DFT results

| formula | system | functional | remark | result |
|---|---|---|---|---|
| non-crystalline Ga-Zn oxide of metal composition Ga:Zn = 1:2 | Zn atom (bonded to 4 O; 3.53 Å from the defect) at an O vacancy (charge +2; the missing O was bonded to 1 Ga and 3 Zn; nearest metals Ga at 2.1 Å, Zn at 2.4 Å, Zn at 2.4 Å, Zn at 2.6 Å and Zn at 3.3 Å) | r²SCAN | not checked against measurements; a learned potential made the glass; includes a lasting rearrangement of the glass; without the cell's charged background, about 0.2 eV higher per unit of positive charge; with the core hole its sign may differ | initial-state Zn 1s core-level binding energy shift relative to the Zn average in the defect-free film 0.18 eV; initial-state contribution to the Zn 1s binding energy shift, referenced to the same atom with no defect present -0.08 eV |
| amorphous In-Zn oxide (In:Zn = 1:2) | Zn atom (neighbours O at 1.95, 1.98, 2.03, 2.10 and 2.46 Å; nearest metal Zn at 2.70 Å), defect-free, quenched sample 3 | r²SCAN | not checked against measurements; a learned potential made the glass | initial-state Zn 1s core-level binding energy shift relative to the Zn average in the defect-free film 0.02 eV |
| non-crystalline Ga-Zn oxide of metal composition Ga:Zn = 1:5 | Zn atom (neighbours O at 1.89, 1.94 and 2.07 Å; H at 1.66 Å; nearest metal Zn at 2.73 Å; 1.66 Å from the defect) at an O vacancy holding one H (charge +1; as H on metal; the missing O was bonded to 4 Zn; nearest metals Zn at 1.9 Å, Zn at 2.0 Å, Zn at 2.0 Å, Zn at 2.4 Å and Zn at 3.1 Å) | r²SCAN | not checked against measurements; a learned potential made the glass; without the cell's charged background, about 0.2 eV higher per unit of positive charge; with the core hole its sign may differ | initial-state Zn 1s core-level binding energy shift relative to the Zn average in the defect-free film 0.75 eV; initial-state contribution to the Zn 1s binding energy shift, referenced to the same atom with no defect present 0.75 eV |
| non-crystalline In-Zn oxide of metal composition In:Zn = 1:5 | Zn atom (bonded to 4 O; 3.71 Å from the defect) at interstitial H (charge -1; as H on metal; nearest metals Zn at 1.7 Å, Zn at 1.7 Å, Zn at 1.7 Å, Zn at 3.3 Å and Zn at 3.4 Å) | r²SCAN | not checked against measurements; a learned potential made the glass; usually not the lowest form at this charge; without the cell's charged background, about 0.2 eV higher per unit of positive charge; with the core hole its sign may differ | initial-state Zn 1s core-level binding energy shift relative to the Zn average in the defect-free film -0.19 eV; initial-state contribution to the Zn 1s binding energy shift, referenced to the same atom with no defect present -0.24 eV |
| amorphous In-Ga-Zn oxide (In:Ga:Zn = 5:1:6) | Zn atom (bonded to 4 O; 2.69 Å from the defect) at interstitial H (charge +1; as a hydroxyl; nearest metals In at 2.6 Å, In at 2.6 Å, Zn at 2.7 Å, Zn at 2.7 Å and In at 3.0 Å) | r²SCAN | not checked against measurements; a learned potential made the glass; without the cell's charged background, about 0.2 eV higher per unit of positive charge; with the core hole its sign may differ | initial-state Zn 1s core-level binding energy shift relative to the Zn average in the defect-free film -0.36 eV; initial-state contribution to the Zn 1s binding energy shift, referenced to the same atom with no defect present -0.14 eV |
| amorphous Ga-Zn oxide (Ga:Zn = 1:1) | Zn atom (bonded to 4 O and 1 H; to 4 O without the defect; 2.09 Å from the defect) at interstitial H (charge -1; as H on metal; nearest metals Ga at 1.6 Å, Zn at 2.1 Å, Ga at 2.9 Å, Zn at 3.0 Å and Zn at 3.3 Å) | r²SCAN | not checked against measurements; a learned potential made the glass; usually not the lowest form at this charge; without the cell's charged background, about 0.2 eV higher per unit of positive charge; with the core hole its sign may differ | initial-state Zn 1s core-level binding energy shift relative to the Zn average in the defect-free film 0.34 eV; initial-state contribution to the Zn 1s binding energy shift, referenced to the same atom with no defect present -0.15 eV |
| amorphous phase of In-Ga-Zn-O with 2:1:3 cation stoichiometry | Zn atom (bonded to 4 O; 2.55 Å from the defect) at an O vacancy (charge +2; the missing O was bonded to 2 In and 2 Zn; nearest metals In at 2.4 Å, In at 2.4 Å, Zn at 2.6 Å, Zn at 3.4 Å and Zn at 3.5 Å) | r²SCAN | not checked against measurements; a learned potential made the glass; without the cell's charged background, about 0.2 eV higher per unit of positive charge; with the core hole its sign may differ | initial-state Zn 1s core-level binding energy shift relative to the Zn average in the defect-free film 0.29 eV; initial-state contribution to the Zn 1s binding energy shift, referenced to the same atom with no defect present 0.42 eV |
| non-crystalline In-Zn oxide of metal composition In:Zn = 2:1 | Zn atom (bonded to 5 O; 3.20 Å from the defect) at interstitial H (charge -1; as a hydroxyl; nearest metals In at 2.5 Å, Zn at 2.5 Å, In at 2.6 Å, In at 2.7 Å and In at 3.0 Å) | r²SCAN | not checked against measurements; a learned potential made the glass; it may ionize in a larger cell; metals trap two of the electrons, and in HSE06 such forms are almost never as stable as charge +1; without the cell's charged background, about 0.2 eV higher per unit of positive charge; with the core hole its sign may differ | initial-state Zn 1s core-level binding energy shift relative to the Zn average in the defect-free film -0.56 eV; initial-state contribution to the Zn 1s binding energy shift, referenced to the same atom with no defect present 0.19 eV |